First-principles data

formula & space group & system & theory & result \\
\hline
Au$_3$Al$_2$ & R-3m, rhombohedral & - & SOGGA & density of states within about 0.4 eV of the Fermi energy 0.334 states/eV per atom \\
Mg$_4$RhGa & I4/mcm, tetragonal & point defect $\mathrm{V_{Mg}}^{×}$, 24-atom supercell, referenced to the pure elements & r²SCAN & formation energy 1.22 eV \\